DFT results

Compound	Space group	Functional	Result
Ca2InBi4	I4/mmm	r2SCAN+rVV10	bulk modulus 43 GPa
Ti6Rh2Al	C2/m	r2SCAN	single-crystal elastic constant C44 71.0 GPa; single-crystal elastic constant C55 60.4 GPa; single-crystal elastic constant C66 82.6 GPa; single-crystal elastic constant C15 -5.0 GPa; single-crystal elastic constant C25 -7.9 GPa; single-crystal elastic constant C35 2.9 GPa
Zr2RuPt5	Pbam	r2SCAN	Fermi-level density of states 0.58 per eV per atom
Sr2YMn2O7	P21/m	r2SCAN+U	NN Mn–O separation 1.91 angstrom; NN Y–O separation 2.26 angstrom; NN Sr–O separation 2.36 angstrom
Sr2CuTeS5	Cmc21	HSE06	calculated VBM–CBM gap 0.96 eV
SrThN2	P63/mmc	r2SCAN	calculated smallest direct band-gap energy Eg,dir 1.40 eV; calculated band gap in the presence of spin-orbit coupling 1.11 eV
CH6MnN10	P21/c	r2SCAN+rVV10	single-crystal elastic constant C11 26.2 GPa; single-crystal elastic constant C12 15.6 GPa; single-crystal elastic constant C13 19.8 GPa; single-crystal elastic constant C22 22.7 GPa; single-crystal elastic constant C23 15.2 GPa; single-crystal elastic constant C33 33.7 GPa
Ta5Co4P4	I4/m	r2SCAN	Ta 5d orbital occupancy per atom 4.2; barycentre of the filled part of the Ta 5d band referenced to the Fermi energy -3.39 eV; Co 3d orbital occupancy per atom 7.9; barycentre of the filled part of the Co 3d band referenced to the Fermi energy -2.30 eV; P 3p orbital occupancy per atom 3.6; barycentre of the filled part of the P 3p band referenced to the Fermi energy -5.94 eV
W2CrB2	P4/mbm	r2SCAN	single-crystal elastic constant C11 580 GPa; single-crystal elastic constant C12 171 GPa; single-crystal elastic constant C13 221 GPa; single-crystal elastic constant C33 583 GPa; single-crystal elastic constant C44 257 GPa; single-crystal elastic constant C66 201 GPa
Fe2Ge	P-3m1	r2SCAN	single-crystal elastic constant C11 250 GPa; single-crystal elastic constant C12 128 GPa; single-crystal elastic constant C13 63.8 GPa; single-crystal elastic constant C33 270 GPa; single-crystal elastic constant C44 8.0 GPa; single-crystal elastic constant C14 -15.0 GPa
Mg2PtZn6	C2/m	r2SCAN	electric field gradient (EFG) Vzz at magnesium nuclei 1.39 ×10²¹ V/m²; ηQ(Mg) 0.12; unsigned quadrupole coupling constant (QCC) of Mg 6.68 MHz; frequency of the uppermost Mg NQR line 2.00 MHz
Sr2HgSbP	Cmc21	r2SCAN+rVV10 shifted to the HSE06 gap	calculated absorption threshold measured from the band-gap energy 0.17 eV; direct absorption edge (α = 10 μm⁻¹) 2.00 eV; coefficient of direct absorption for 589 nm light 12 per μm; photovoltaic efficiency limit of a 0.5 μm film from direct optical transitions 13.6 %